Formula  Space group  System  Method  Result
Ti3Mo2  #166  +2% biaxial (0001) strain at constant perpendicular cell length  r2SCAN meta-GGA  avg. NN distance rNN 2.665 Å; minimum first-shell distance around Ti 2.720 Å; d_max from Ti to its first coordination shell 3.251 Å
Nb2MoO8  #1  +2.4% biaxial (001) strain at constant perpendicular cell length  r2SCAN meta-GGA  avg. NN distance rNN 1.828 Å; minimum first-shell distance around O 1.714 Å; d_max from O to its first coordination shell 2.167 Å